First-principles data

[PBE] AgAl3 in C2/m, (001) surface, 14.9 Å film: theoretical band gap = 0.0 eV
[PBEsol] Al3Cu2 in R-3m, (10-11) surface, 9.8 Å film: work function = 4.1 eV
[PBE+D3(BJ)] FePSe3 in R-3, sheet, 3 layers (remark: doubtful): cleavage energy = 0.4 J/m2
[PBEsol] ordered Hf0.5Ti0.5MoO4 in Pmmm (remark: doubtful: it includes the strain energy of another functional's geometry): formation energy = -2.7 eV/atom
[r2SCAN] α-cristobalite-like CO2, (100) surface, 6.0 Å film: ionization energy = 9.0 eV
[MACE-MPA-0 (machine-learned potential)] Al5As7GaIn in P1, neutral arsenic vacancy defect (site 3 of 7), 28-atom cell, from the pure elements: formation energy = 2.3 eV
[PBE] IrO4Ti in Cmmm: density of states within about 0.4 eV of the Fermi level = 0.359 states/eV per atom
[B3LYP] Mo4S3Se5 in P3m1: theoretical widest gap near the Fermi level = 1.269 eV, theoretical gap between filled and empty levels = 1.269 eV
[r2SCAN] ordered Ba0.5Sr0.5NbO3 in P4/mmm, neutral oxygen vacancy defect (site 3 of 3), 30-atom cell: density of states within about 0.4 eV of the Fermi level = 0.262 states/eV per atom
[PBEsol] ZrTaIr2Si2 in Pmn21, (100) surface, 3.9 Å film: surface energy = 2.6 J/m2
[PBEsol] CoIr2PtSi4 in Pm: density of states within about 0.4 eV of the Fermi level = 0.291 states/eV per atom
[PBE] PtRhW6 in P4/mmm, zinc at the platinum position, 1 in 4 (remark: doubtful: it includes the strain energy of another functional's geometry): substitution energy = 1.2 eV
[r2SCAN+D4] wurtzite AlP in P63mc: theoretical smallest direct gap = 2.945 eV; vs lab value: AlP (F-43m): smallest direct gap = 3.56 eV (300 K)
[PBE] Mg2O8Sn3 in P63mc, neutral magnesium vacancy defect (4-fold site), 26-atom cell: net spin moment of the cell = 2 μB, largest spin moment on one atom = 0.496 μB
[PBE] HfSeSi in P4/nmm, (100) surface, 8.9 Å film: mean distance to the nearest neighbour = 2.622 Å, distance between the film's outermost nuclei = 7.202 Å, shortest distance between two atoms = 2.501 Å
[PBEsol] K2GeF6 in P-3, neutral K vacancy, 27-atom cell: net spin moment of the cell = 1 μB, largest spin moment on one atom = 0.050 μB